| formula | system | functional | remark | acid dissociation exponent at 25 °C | standard Gibbs free energy of reaction at 25 °C [kJ mol⁻¹] |
|---|---|---|---|---|---|
| aqueous acid–base equilibrium [Co(C<sub>2</sub>H<sub>6</sub>O<sub>7</sub>P<sub>2</sub>)(H<sub>2</sub>O)<sub>4</sub>] ⇌ H⁺ + [Co(C<sub>2</sub>H<sub>5</sub>O<sub>7</sub>P<sub>2</sub>)(H<sub>2</sub>O)<sub>4</sub>]⁻ | ligand, in any protonation state: 1-hydroxyethane-1,1-diphosphonate | ωB97M-V/SMD//B3LYP-D4 with 12 explicit outer waters | this method missed its lab check; the method's mean absolute error on like measurements is 1.6 log units | 4.6 | 26.0 |